When RuSi in Pnma is calculated with r2SCAN+SOC, the DOS near EF (about ±0.2 eV) is 0.646 states/eV per atom.
We ran HSEsol on α′-Ag3In in Pm-3m and found that its DOS near EF (about ±0.2 eV) is 0.234 states/eV per atom and its Fermi velocity averaged over the Fermi surface is 14.60 10⁵ m/s.
We ran r2SCAN on GeAs₂STe₃ in R3m (lattice fixed to that of GeSb₂STe₃) and found that its DOS near EF (about ±0.2 eV) is 0.041 states/eV per atom.
We ran rMS-RPBEl on ScNbCo4 in F-43m and found that its DOS near EF (about ±0.2 eV) is 1.273 states/eV per atom.
When the Zn-Pt-Ga compound Zn₃PtGa₄ in P4/mmm is calculated with optB88-vdW, the DOS near EF (about ±0.2 eV) is 0.367 states/eV per atom.
We ran PBEsol on the Os-Ir compound OsIr₃ in Cmmm and found that its DOS near EF (about ±0.2 eV) is 0.828 states/eV per atom, its Fermi velocity averaged over the Fermi surface is 6.746 10⁵ m/s, its free-carrier plasma energy averaged over all directions is 9.386 eV and its (ρλ)_avg over directions is 4.300 10⁻¹⁶ Ω m².
When the Pd-Li-In compound PdLiIn₂ in Fm3̄m is calculated with HSE06, the DOS near EF (about ±0.2 eV) is 0.209 states/eV per atom and the Fermi velocity averaged over the Fermi surface is 13.02 10⁵ m/s.
We ran PBEsol on the molybdenum germanide MoGe in P4/nmm and found that its DOS near EF (about ±0.2 eV) is 0.307 states/eV per atom, its Fermi velocity averaged over the Fermi surface is 4.422 10⁵ m/s, its free-carrier plasma energy averaged over all directions is 3.470 eV, its bare in-plane plasma frequency ωp,ab is 3.626 eV, its (ρλ)_avg over directions is 22.24 10⁻¹⁶ Ω m² and its (ρλ)_ab is 20.19 10⁻¹⁶ Ω m².
When AlB2-type HfB2 in P6/mmm (+1% uniaxial strain along [1-100]) is calculated with HSE06, the DOS near EF (about ±0.2 eV) is 0.089 states/eV per atom, the strain energy Es is 1.799 meV atom⁻¹ and the longitudinal stress in uniaxial tension (+) or compression (−) is 5.914 GPa.
When the Au-Zn compound Au₃Zn in P4/mmm is calculated with HSE06, the DOS near EF (about ±0.2 eV) is 0.245 states/eV per atom and the Fermi velocity averaged over the Fermi surface is 11.93 10⁵ m/s.
When the lanthanum lutetium scandium oxide La₆LuScO₂ in Fm3̄m ((001) biaxial strain, ε = -1%) is calculated with r2SCAN+D3(BJ), the DOS near EF (about ±0.2 eV) is 0.808 states/eV per atom, the strain energy Es is 1.800 meV atom⁻¹ and the average in-plane stress (tensile positive) is -1.067 GPa.
When the W-Ru-Ni compound WRuNi₂ in I4̄m2 is calculated with LAK, the DOS near EF (about ±0.2 eV) is 0.748 states/eV per atom and the Fermi velocity averaged over the Fermi surface is 3.091 10⁵ m/s.
We ran HISS on the strontium ruthenium phosphide SrRu₂P₂ in I4/mmm and found that its DOS near EF (about ±0.2 eV) is 0.213 states/eV per atom.
When Mo2ZrS3Te3 in P3m1 is calculated with r2SCAN+rVV10, the DOS near EF (about ±0.2 eV) is 0.375 states/eV per atom, the VRH shear modulus G is 25.06 GPa, the E_VRH is 62.09 GPa, the elastic constant C11 is 118.3 GPa, the elastic constant C12 is 21.52 GPa and the elastic constant C13 is 19.42 GPa.
When the W-Ru-Ir compound W₂Ru₃Ir₃ in P6̄m2 is calculated with PBEsol, the DOS near EF (about ±0.2 eV) is 0.503 states/eV per atom, the VRH shear modulus G is 225.3 GPa, the E_VRH is 561.4 GPa, the elastic constant C11 is 675.6 GPa, the elastic constant C12 is 212.8 GPa and the elastic constant C13 is 198.1 GPa.
We ran HSEsol on ordered GeAs₀.₂₅P₀.₇₅ in I4mm (at 6 gigapascals) and found that its DOS near EF (about ±0.2 eV) is 0.199 states/eV per atom.